First-principles data

At the r²SCAN level, a vacancy of S next to a vacancy of S in zinc-blende ZnS (F-43m) (charge 0) shows a Bader charge on a single Zn atom at 0.9 Å from the defect centre of 0.38 e, a Bader charge on a single S atom at 2.6 Å from the defect centre of -0.95 e, a Bader charge on a single S atom at 2.7 Å from the defect centre of -0.95 e, a Bader charge on a single Zn atom at 2.9 Å from the defect centre of 0.76 e, a Zn Bader charge (mean of 2 atoms, 3.2 Å from defect centre) of 0.64 e and a Bader charge on a single Zn atom at 3.4 Å from the defect centre of 0.74 e.
At the HSE level, Gd on Al's site in ScAl7N8 (Cm) (an ordered alloy, on the 2a site with 4 N neighbours at a mean 1.91 Å, with the pure elements as reservoirs) (remark: the guest's 4f shell is frozen; not checked against measurements) shows a defect formation energy at mid-gap of 1.33 eV, a favored charge state for the Fermi level at the gap center of 0.00 e and a formation energy at the VBM for charge state 0 of 1.33 eV.
At the RPBE level, diffusion of the pair of substitutional Cu and a vacancy on Al sites along the coincidence interface of Al3Sc(111) with Ti-terminated TiN(111) (near-coincidence 1:4 cell, rotated through 0°, TiN layer under -3.4% and -3.4% in-plane strain) (remark: the same calculation in r2SCAN missed its lab check; an idealized interface) shows a migration energy barrier in the [10-1] direction of 1.03 eV, a migration energy barrier in the [-12-1] direction of 1.03 eV, a minimum migration barrier over directions, relative to the bulk value of 0.02 eV and a migration barrier in the easiest direction minus the bulk's, plus the segregation energy of 0.48 eV.
At the r2SCAN molecular dynamics level, one impact of a neutral 25 eV H atom on a-Al2O3 with F (reconstructed) (perpendicular incidence, path 1.32 Å from F lying 0.7 Å above the top and 1.45 Å from Al lying 0.5 Å below the top, slab temperature 0 K) (remark: not checked against measurements; one trajectory, not a mean; a learned potential made the glass) shows a kinetic energy of the reflected hydrogen atom of 21.78 eV, an E_f/Ei of the scattered H of 87.1 %, an angle of reflection θr of H relative to the normal of 55 ° and a deflection angle of the reflected H from its incoming direction of 125 °.
At the r2SCAN+rVV10 level, the reaction Se-Se + HCl → Se-Cl + H-Se of one molecule with one Se-Se bond in amorphous phase of GeSe2 (at one 2.4 Å bond picked for a low transition state, with the attacked Se bonded to 1 Ge and 1 Se, and the leaving Se to 1 Ge and 1 Se at an angle of 94° to the bond) (remark: not checked against measurements; a learned potential made the glass) shows an encounter complex energy relative to the infinitely separated molecule and glass of 0.14 eV.
According to LC-ωPBE-D3(BJ)/SMD//B3LYP-D4, the reaction of Si(OH)3-OH with H3PO4 in water that breaks the Si-O bond (1 additional explicit water molecule(s), etchant 1 mol/L, associative pathway) (remark: this method missed its lab check; the change with temperature is unreliable) has a log10 of the Eyring rate constant per bond (s⁻¹) at 80 °C and 1 M etchant of 3.3 and a log10 of the Eyring rate constant per bond (s⁻¹) at 160 °C and 1 M etchant of 3.2.
According to r2SCAN+rVV10, Ge(100)-(2×1), with one H on each dimer atom, after adsorbing 4.7 HCl per nm² (1.28 nm² cell) (remark: a rebuilt layer, which a real surface needn't reach) has a number of back bonds broken in the simulation cell of 8.
According to HSE, a substitutional O impurity at the S site in 2H-molybdenum disulphide (P63/mmc) (2H polytype, lattice parameters from experiment, C3v defect in the 0 charge state) has an average O–Mo bond length over 3 bonds to the defect O of 2.054 Å.